Calculated properties

Formula, Space group, System, Theory, Remark, Result
baddeleyite-type hafnium oxide, -, "substitutional tellurium on the oxygen site, 3-fold Hf-coordinated O site, mean distance 2.08 Å, total magnetic moment 1 μB for q = +1 and 0 μB for q = 0", DFT-r2SCAN, "it has rearranged away from the named sites; one charge is never the lowest (negative U); the host also self-traps holes; such barriers missed their lab check, and real ones can be far lower", "classical h⁺ capture barrier (CCD curve crossing, q_initial = 0) 0.46 eV; Marcus barrier for valence-band hole capture by the 0 charge state 0.28 eV"
c-silicon, -, "carbon on a lattice site complexed with arsenic on a lattice site, spin state with total moment 0 μB for defect charge +1 and 1 μB for defect charge 0", HISS, "the pair isn't bound at some charges; from an extrapolated curve; such barriers missed their lab check, and real ones can be far lower", "classical barrier to electron trapping by the defect in charge state +1, from configuration-coordinate curves 0.00 eV; Marcus barrier height for electron trapping at the defect with charge +1 0.00 eV; Marcus barrier for valence-band hole capture by the 0 charge state 0.00 eV"
alpha-quartz silica, -, "interstitial hydrogen complexed with substitutional arsenic on the silicon site, M_tot = 1 μ_B at q = -1, M_tot = 0 μ_B at q = -2, metastable state at q = -1", DFT-HSE06, "one charge is never the lowest (negative U); the pair isn't bound at some charges; such barriers missed their lab check, and real ones can be far lower", "classical barrier to electron trapping by the defect in charge state -1, from configuration-coordinate curves 0.03 eV; Marcus barrier height for electron trapping at the defect with charge -1 0.02 eV"
monoclinic zirconia, P2_1/c, "substitutional silicon on the zirconium site, M_tot = 1 μ_B at q = +1, M_tot = 0 μ_B at q = 0, metastable state at q = +1", HISS, "the host also self-traps holes; such barriers missed their lab check, and real ones can be far lower", "classical h⁺ capture barrier (CCD curve crossing, q_initial = 0) 0.01 eV; Marcus barrier for valence-band hole capture by the 0 charge state 0.01 eV"
beta-silicon nitride, -, "interstitial rhodium, spin state with total moment 1 μB for defect charge 0 and 0 μB for defect charge -1", DFT-r2SCAN, "the carrier changes its orbital on the way; such barriers missed their lab check, and real ones can be far lower", "classical barrier to electron trapping by the defect in charge state 0, from configuration-coordinate curves 0.26 eV; Marcus barrier height for electron trapping at the defect with charge 0 0.14 eV; Marcus barrier for valence-band hole capture by the -1 charge state 0.87 eV"
4H-silicon carbide, P6_3mc, "substitutional manganese on the silicon site, at a cubic (k) Si lattice site, total spin moment 3 μB in the 0 charge state and 4 μB in the -1 charge state", HISS, "from an extrapolated curve; such barriers missed their lab check, and real ones can be far lower", "classical barrier to electron trapping by the defect in charge state 0, from configuration-coordinate curves 1.79 eV; classical h⁺ capture barrier (CCD curve crossing, q_initial = -1) 1.34 eV"
wurtzite GaN, P63mc, "Sn on Ga's site next to a vacancy of Ga, net spin 3 μB at charge +1 and 2 μB at charge 0", DD-r²SCAN, "the spin is unsure; from an extrapolated curve; such barriers missed their lab check, and real ones can be far lower", "classical barrier to electron trapping by the defect in charge state +1, from configuration-coordinate curves 1.64 eV; classical h⁺ capture barrier (CCD curve crossing, q_initial = 0) 0.14 eV"
InGaZnO4, P2/m, "Mg on Zn's site next to a vacancy of O, with its cations ordered, on the O site with 3 In + 1 Zn neighbours at a mean 2.12 Å, net spin 1 μB at charge +1 and 0 μB at charge 0, in a metastable form at charge 0", DFT-r2SCAN, "one charge is never the lowest (negative U); the pair isn't bound at some charges; such barriers missed their lab check, and real ones can be far lower", "classical barrier to electron trapping by the defect in charge state +1, from configuration-coordinate curves 0.10 eV; Marcus barrier height for electron trapping at the defect with charge +1 0.10 eV; classical h⁺ capture barrier (CCD curve crossing, q_initial = 0) 0.17 eV; Marcus barrier for valence-band hole capture by the 0 charge state 0.23 eV"